zinc-blende GaP (F-43m), O(P) defect, q = -1, point group Cs by RPBE at r2SCAN's lattice -> average distance between the defect O and its 2 neighbouring Ga atoms in a supercell of 64 lattice sites sampled at a single k-point 1.933 Å